DFT results

orthorhombic HfO2 (Pca21, No. 29), complex formed by the hydrogen interstitial and an oxygen self-interstitial, charge -3, C1 symmetry, local vibrational mode: the 3rd highest of 4 by HSE06 at r²SCAN's lattice => harmonic vibrational frequency (96-site supercell, single k-point) 1018 cm^-1
α-cristobalite SiO2(101) with a single-silanol density of 4.9 nm⁻², loss peak (mostly the O-H stretch of hydrogen-bonded OH bonded to Si) in the infrared difference spectrum (after less before, reacting groups only, field normal to the surface, 20 cm-1 line width) of the step B-O-H* + Hf(NMe2)4 → B-O-Hf(NMe2)3* + HNMe2 (earlier: BCl3 binds at O-H and loses Cl as HCl, then H2O replaces the grafted group's Cl with OH, releasing HCl (twice)), supercell cross-section 1.6 nm² by r²SCAN+rVV10 (remark: not checked against measurements; the product may have lower forms) => lost infrared intensity, normalised to one cell and quoted for a single line of matching height 22 km/mol
wurtzite AlN, complex formed by a nitrogen self-interstitial and a nitrogen self-interstitial, charge +2, Cs symmetry, local vibrational mode: the 3rd highest of 4, mainly a stretch of N-N by DFT-r2SCAN => proportion of the vibrational mode's kinetic energy carried by the other atom of the defect's N pair 0.47, fractional contribution to the kinetic energy of the mode from one nitrogen atom located 1.37 Å from the defect nitrogen 0.39, kinetic energy distribution (KED) fraction for one of the two N atoms in the defect 0.06, fractional contribution to the kinetic energy of the mode from one nitrogen atom located 1.34 Å from the defect nitrogen 0.05, polar angle θ of the displacement relative to c (other N of the two in the defect) 70 degrees
4H-SiC, complex formed by a chlorine dopant on a carbon site and a vanadium dopant on a silicon site, 4H polytype, charge -1, spin 3/2, on the hexagonal site of C and the hexagonal site of Si, about Cs symmetry, nucleus: C with 4 Si at 1.87 to 1.91 Å, 4.53 Å from the atom with the most spin, mean of 3 alike by PBEsol on HSE06 geometries => ¹³C Fermi contact term a 6.60 MHz, b(¹³C) (where A∥ = a + 2b) 0.58 MHz, spin-up minus spin-down electron count in the atom's Voronoi cell 0.016 electrons